Computed values

compound	system	method	remark	energy with respect to bulk rutile (P42/mnm) and gas-phase HCl at 0 K [meV per cation]	bulk energy difference ΔE (parent crystal minus P42/mnm rutile) [meV per cation]
freestanding anatase-phase (I41/amd) TiO2 nanosheet with (100) faces and 8 cation layers	2×1 cell, with 4 HCl taken up on each face per 72 Å² cell	one-shot HSE06 on r2SCAN+rVV10 orbitals and geometries	not checked against measurements; these methods wrongly put other TiO2 phases below rutile	-139.4	-90.5